First-principles data

We ran revPBE on tetragonal TiMoN (I4₁md) and found that its density of states within about 0.2 eV of the Fermi energy is 0.817 states/eV per atom.
When monoclinic CoPtNi₂Si₄ (Pm) (+2% biaxial strain in the (001) plane) is calculated with r2SCAN+rVV10, the density of states within about 0.2 eV of the Fermi energy is 0.275 states/eV per atom.
When hexagonal Ni₃Pt (P6̄m2) is calculated with GGA-PBE, the density of states within about 0.2 eV of the Fermi energy is 2.061 states/eV per atom, the avg. Fermi velocity vF is 1.915 10⁵ m/s, the spin polarization ratio near the Fermi energy is -81.14 %, the maximum site-projected spin moment is 0.736 μB, the direction-averaged Drude plasma frequency is 5.969 eV and the in-plane Drude plasma frequency is 6.236 eV.
When rhombohedral Co₂NiCu₂ (R3m) is calculated with GGA-PBEsol, the density of states within about 0.2 eV of the Fermi energy is 0.763 states/eV per atom, the spin polarization ratio near the Fermi energy is -54.46 % and the maximum site-projected spin moment is 1.606 μB.
We ran GGA-PBEsol on monoclinic AgCuPdSn (Pm) (-1.2% biaxial strain in the (100) plane) and found that its density of states within about 0.2 eV of the Fermi energy is 0.345 states/eV per atom, its elastic strain energy is 2.542 meV atom⁻¹ and its mean in-plane stress (negative in compression) is -2.092 GPa.
When tetragonal Mg₂In₃As₃ (P4mm) is calculated with r2SCAN+rVV10 (remark: doubtful), the density of states within about 0.2 eV of the Fermi energy is 0.321 states/eV per atom.
We ran SCAN on cubic GeSn₇ (P4̄3m) (+1.6% uniaxial strain along [110]) and found that its density of states within about 0.2 eV of the Fermi energy is 0.082 states/eV per atom, its elastic strain energy is 1.528 meV atom⁻¹ and its uniaxial stress (tension positive) is 0.946 GPa.
We ran GGA-PBE on orthorhombic TeMoO₆ (Pmm2) (at 3 GPa) (remark: doubtful) and found that its density of states within about 0.2 eV of the Fermi energy is 0.084 states/eV per atom.
When hexagonal MoN (P6₃/mmc) (+1.6% uniaxial strain along [11-20], other dimensions held) is calculated with GGA-PBE, the density of states within about 0.2 eV of the Fermi energy is 0.393 states/eV per atom.
When an atomically thin sheet of PdTaNbTe₆ is calculated with GGA-PBEsol, the density of states within about 0.2 eV of the Fermi energy is 0.247 states/eV per atom.
When tetragonal CuS (P4₂/mmc) (+1.6% uniaxial strain along [100]) is calculated with r²SCAN, the density of states within about 0.2 eV of the Fermi energy is 0.379 states/eV per atom and the avg. Fermi velocity vF is 6.407 10⁵ m/s.
We ran GGA-PBE on hexagonal TiMoN₂ (P6̄m2) and found that its density of states within about 0.2 eV of the Fermi energy is 0.580 states/eV per atom and its avg. Fermi velocity vF is 2.483 10⁵ m/s.